Q: What does HSE06 give for Ta₃Zn (space group Pm3̄n, cubic)?
A: The calculated VBM–CBM gap is 0.00 eV.

Task: estimate the MVS result for scandium(III) selenide (Sc₂Se₃) (space group R3̄c, rhombohedral).
Answer: calculated VBM–CBM gap 1.65 eV
Experiment gives Sc2Se3 (Fddd) a band gap of 2.13 eV.

Q: What does HISS give for RhBiSe (space group P2₁3, cubic)?
A: The calculated VBM–CBM gap is 0.94 eV.

Q: What does PBEsol give for Sc₃GaAl₂N₆ (space group P3̄m1, trigonal)?
A: The calculated VBM–CBM gap is 0.91 eV.

Task: estimate the HSE06 result for Ag₃TiF₇ (space group R3m, rhombohedral) (+2% uniaxial strain along [11-20], other dimensions held).
Answer: calculated VBM–CBM gap 3.39 eV

Task: estimate the WC result for NaAlAsH (space group P6₃mc, hexagonal).
Answer: calculated VBM–CBM gap 1.94 eV

Q: What does HSE06 give for ScWO4 (space group Cmmm) (remark: doubtful: the cells may be in different spin or electronic states, so their differences needn't come from the stated change)?
A: The calculated VBM–CBM gap is 0.00 eV.

Task: estimate the mBEEF result for NbVC (space group P4/nmm, tetragonal).
Answer: calculated VBM–CBM gap 0.00 eV

Q: What does OFR2 give for Ge₃Si₂ (space group R3̄m, rhombohedral)?
A: The calculated VBM–CBM gap is 0.50 eV.
Measurements on Si0.4Ge0.6 (alloy, amorphous) find an optical gap of 1.53 eV (film, hydrogenated (about 10 at.% H), E04 gap (absorption 10^4 cm-1), photothermal deflection spectroscopy).

Q: What does SCAN+rVV10 give for Sc₂SnSe (space group R3̄m, rhombohedral)?
A: The calculated VBM–CBM gap is 0.00 eV.

Task: estimate the PBE0 result for K₂PbI₄ (space group C2/m, monoclinic).
Answer: calculated VBM–CBM gap 3.90 eV

Task: estimate the HSE06 result for RhPt (space group R3̄m, rhombohedral).
Answer: calculated VBM–CBM gap 0.00 eV